the gas-phase ion-pair formation e⁻ + SiMe3(StBu) → SiMe3⁺ + StBu⁻ + e⁻ by B2GP-PLYP-D3(BJ)//ωB97X-D3(BJ) (remark: not checked against measurements) -> 0 K thermochemical threshold energy 8.00 eV
reaction CH2FCF3(g) + e⁻ → CF3⁺(g) + CH2F(g) + 2e⁻, parent molecule: 1,1,1,2-tetrafluoroethane by ωB97M-V//ωB97X-D3(BJ) -> 0 K thermochemical threshold energy 13.11 eV
gas-phase dissociative electron attachment e⁻ + AsH2(NHMe) → AsH2 + NHMe⁻ by CCSD(T)//ωB97X-D3(BJ) (remark: not checked against measurements) -> 0 K thermochemical threshold energy 2.08 eV
gas-phase negative ion formation via e⁻ + FCO → CF⁻ + O by r2SCAN-D4//ωB97X-D3(BJ) (remark: not checked against measurements) -> 0 K thermochemical threshold energy 6.42 eV
reaction W(CO)4(NH3)(g) + e⁻ → W(CO)3(NH3)⁺(g) + CO(g) + 2e⁻ by ωB97M-V//ωB97X-D3(BJ) (remark: not checked against measurements; far from the other functionals) -> 0 K thermochemical threshold energy 8.66 eV
gas-phase negative ion formation via e⁻ + CH2SH → H2CS⁻ + H, parent molecule: sulfanylmethyl radical by CCSD(T)//ωB97X-D3(BJ) (remark: not checked against measurements) -> 0 K thermochemical threshold energy 1.35 eV
gas-phase reaction e + WFCl4 → WCl4 + F⁺ + 2e by r2SCAN-D4//ωB97X-D3(BJ) (remark: not checked against measurements) -> 0 K thermochemical threshold energy 22.02 eV
gas-phase dissociative electron attachment e⁻ + GaHMeCl → GaHMe + Cl⁻ by ωB97M-V//ωB97X-D3(BJ) (remark: not checked against measurements) -> 0 K thermochemical threshold energy 1.06 eV